Simulation summary

| Formula | Symmetry | Case | Functional | Remark | Result | experimental value |
|---|---|---|---|---|---|---|
| GdMnCo4 | F-43m, cubic | - | SevenNet-0 (machine-learned potential) | not the ground state | polycrystalline longitudinal sound velocity 4.166 km/s; transverse elastic wave velocity in the polycrystal 1.830 km/s; Debye temperature Θ_D from the average sound velocity 257.4 K | - |
| ZnPt2Si2 | C2/m, monoclinic | on the lattice of MgPt2Si2 | DFT-HSE06 | - | DOS within ~0.2 eV of E_F 0.278 states/eV per atom | - |
| RhAl2In | I-4m2, tetragonal | - | DFT-r2SCAN | - | theoretical energy band gap 0.0 eV | - |
| MgSbO2F | P21/m, monoclinic | -1% uniaxial strain along [001] | rVV10 | - | lowest zone-center optical phonon frequency (negative if imaginary) 84.75 cm^-1 | - |
| Ra2YPO6 | Fm-3m, cubic | - | DFT-r2SCAN | - | static k value 23 | - |
| Sn2GeSi5 | R3m, rhombohedral | - | PET-OMat-S (machine-learned potential) | without LO-TO splitting | highest phonon wavenumber at q = 0 (without LO–TO splitting) 454 cm^-1 | - |
| GeSiC2 | R3m, rhombohedral | +1% uniaxial strain along [0001] | PET-OMAD-S (machine-learned potential) | - | atomic volume 12 A^3/atom | - |
| Ge3SeS5 | P3m1, trigonal | on the lattice of Pt3SeS5 | DFT (LDA) | - | DOS within ~0.2 eV of E_F 0.138 states/eV per atom | - |
| WC-type molybdenum monophosphide | - | +1.2% shear strain between [11-20] and [0001] | DFT-r2SCAN | - | lowest zone-center optical phonon frequency (negative if imaginary) 392.1 cm^-1 | - |
| wurtzite zinc monoselenide | - | +0.5% uniaxial strain along [11-20] | PBE0 | - | theoretical lowest direct bandgap 3.079 eV | unstrained ZnSe (wurtzite, P63mc): band gap 2.8 eV (300 K, direct) |
| RbLiZnTe2 | P3m1, trigonal | - | DFT-PBEsol | - | heat of formation -0.8 eV per atom | - |
| ScTa5 | P-62m, hexagonal | - | PET-OMAD-S (machine-learned potential) | - | elastic stiffness coefficient c11 162.0 GPa; elastic stiffness coefficient c12 210.0 GPa; elastic stiffness coefficient c13 123.8 GPa; elastic stiffness coefficient c33 263.5 GPa; elastic stiffness coefficient c44 18.32 GPa | - |
| HfZrAg2 | P4mm, tetragonal | - | optB88-vdW | - | theoretical energy band gap 0.0 eV | - |
| HfPd2 | I4/mmm | - | PET-OMAD-S (machine-learned potential) | without LO-TO splitting | highest phonon wavenumber at q = 0 (without LO–TO splitting) 188 cm^-1 | - |
| WCo3In2 | P4/mmm, tetragonal | - | DFT-HSE06 | - | atomic volume 14 A^3/atom | - |
| MnCuPt8 | P4/m, tetragonal | - | PBEsol+SOC | not the ground state | DOS within ~0.4 eV of E_F 1.053 states/eV per atom; maximum local spin moment 3.658 Bohr magnetons; maximum absolute local orbital moment 0.045 Bohr magnetons | - |